We ran PET-OMAD-S (machine-learned potential) on Ba3SnTe4 (Pm-3m) and found that its formation energy per atom is -1.34 eV per atom.